Simulation summary

| crystal | space group | system | theory | result | experiment |
|---|---|---|---|---|---|
| CeCu4Al2 | I4/mmm | - | r²SCAN | rigidity modulus 54 GPa; Young modulus 139 GPa | - |
| intermetallic NdTh5 | P4/mmm, no. 123 | - | r²SCAN | ΔHf 0.02 eV per atom | - |
| BaSrMgWO6 | F-43m, no. 216 | - | r2SCAN+U | mass per unit volume 6.81 g/cm^3; decomposition energy ΔEd (compound minus competing phases) 11 meV per atom | - |
| CaLa2H8 | Immm | - | HSE | calculated smallest valence-to-conduction band separation at the same k-point 2.84 eV | - |
| Sr3ZnTa2O9 | P-3m1 | - | r²SCAN | ΔHf -3.10 eV per atom | - |
| Cs2SiP2 | Ibam | - | HSE | calculated Eg 2.01 eV | - |
| LaNiIrO6 | P312 | - | r²SCAN | rigidity modulus 52 GPa; Young modulus 140 GPa | - |
| HfVW | Imma | (001) surface | r²SCAN | work function 3.70 eV | - |
| intermetallic Ba3Al5 | P63/mmc, no. 194 | - | r²SCAN | bulk modulus K 36 GPa | - |
| Ba2OTe | P4/nmm, no. 129 | - | HSE | calculated Eg 1.42 eV | optical gap 3.0 eV (approximate value) |
| gadolinium scandium oxide Gd3ScO6 | Ia-3, no. 206 | - | r²SCAN | average volume per atom 14.7 A^3/atom | - |
| Ag2MnSiSe4 | Pmn21, no. 31 | - | HSE | ΔHf -0.56 eV per atom | - |
| NaBaBO3 | C2/m, no. 12 | - | r2SCAN+rVV10 | mass per unit volume 4.57 g/cm^3; decomposition energy ΔEd (compound minus competing phases) -38 meV per atom; cohesive energy (E_coh) 5.82 eV per atom | - |
| Ag2MgGeTe4 | I-42m, no. 121 | - | r²SCAN | average volume per atom 32.0 A^3/atom | - |
| V5Cr | Cmmm | u: 2.3, j: 0.9, double counting: fixed, bands: pbesol, kelvin: 600 | PBEsol+DMFT at 600 K with U = 2.3 eV, J = 0.9 eV and a fixed double counting, paramagnetic | band gap of the paramagnetic state from DMFT 0.0 eV; mass enhancement m*/m from DFT+DMFT 1.30; electronic specific heat coefficient γ per formula unit from dynamical mean-field theory 28.2 mJ/(mol K²); largest long-lived local moment along one axis in paramagnetic DMFT 0.41 Bohr magnetons; maximum instantaneous local moment along a single axis (DMFT) 2.09 Bohr magnetons | - |
| SrZrSi2O7 | P21/c, no. 14 | - | diffusion Monte Carlo on cohesion (with LDA's fixed nodes, against r2SCAN) | DMC correction to the cohesive energy -0.04 eV per atom | - |